* C7H4BrNS [P2_1], under 4.5 GPa pressure: GW (G0W0 from PBEsol) calculated band gap 3.62 eV
* MgCdPbSnTe4 [P2/m], constrained to the MgZnPbSnTe4 lattice: r²SCAN calculated band gap 0.00 eV
* CoPtRu2Si5 [P3m1]: HSEsol calculated band gap 0.00 eV
* Ge4SSe2Te [Pm]: HSE06 calculated band gap 0.98 eV
* IrCoCu2Al6 [P3m1], [0001], [1-100] shear strain component = +2.25%: PBEsol+DMFT calculated band gap 0.00 eV
* RbIn2TiCl6 [R3], under biaxial strain of +1.5% in the (0001) plane, other dimensions fixed: r²SCAN calculated band gap 0.00 eV
* RuTaO4 [P2/c]: PBEsol calculated band gap 0.00 eV
* MnAsSiO [Pmma]: PBEsol+DMFT (remark: not the ground state) calculated band gap 0.00 eV
* YAlCO [R-3m], -2.4% axial strain along [11-20] at fixed cross-section: r²SCAN calculated band gap 0.67 eV
* Ca4Al2Ge2AsP [Pm], constrained to the Sr4Al2Ge2AsP lattice: HSE06 calculated band gap 0.82 eV
* PbTeS4 [P2/m]: r2SCAN+D3(BJ) calculated band gap 0.00 eV
* Hf4MgC2As [P-6m2], +0.8% uniaxial strain parallel to [0001]: r²SCAN calculated band gap 0.00 eV
* Cd5SSeTe3 [R3m]: HSE06 calculated band gap 1.00 eV
* Li3AgLu4Se8 [P-3m1]: PBEsol calculated band gap 1.04 eV
* NbVTi2O8 [C222]: r²SCAN calculated band gap 0.00 eV
* C5FeO5 [C2/c], under 1.5 GPa pressure: DD-PBE0 calculated band gap 6.50 eV
* Rb3TaSe3Te [Cmc2_1]: SCAN calculated band gap 2.22 eV
* Ni7Sn3 [C2/m]: HSE06 calculated band gap 0.00 eV
* La2BiTe [Cmme], +1.5% biaxial strain in the (001) plane, other dimensions held: r²SCAN calculated band gap 0.00 eV
* FeCo3Ni3 [P6_3/m], -3.6% biaxial strain parallel to (0001): r²SCAN calculated band gap 0.00 eV
* CoRhCl6 [R-3], at 6 GPa: r²SCAN (remark: doubtful: the run may have ended in a false, metastable or unconverged electronic or spin state) calculated band gap 0.00 eV
* HfPdNiGa [F-43m]: HSE06 calculated band gap 0.00 eV
* Ba2ZnAsSb [Cmc2_1]: HSE06 calculated band gap 0.61 eV
* TiSn3S7Se [R3m], +2% uniaxial strain parallel to [0001]: evGW@r2SCAN (remark: doubtful: the k-points may have missed a band edge, or a crossing of bands) calculated band gap 1.67 eV